{"compound": "melt-quenched amorphous InGaZnO4 (quench rate 3 K/ps)", "system": "O vacancy holding one H (charge 0; as H on metal; the missing O was bonded to 1 In, 1 Ga and 1 Zn; nearest metals Zn at 1.7 Å, In at 2.0 Å, Ga at 2.4 Å, Ga at 3.4 Å and Ga at 3.6 Å)", "method": "r2SCAN", "remark": "not checked against measurements; a learned potential made the glass; this form is never the stable one in HSE06", "standard deviation σ of the entire In, Ga and H hyperfine pattern in ESR [mT]": 240.7, "standard deviation of the full EPR spectrum due to In, Ga and H hyperfine splittings excluding the largest-contributing nucleus [mT]": 30.3, "normalized participation ratio of the spin density (~170-atom cell)": 0.053}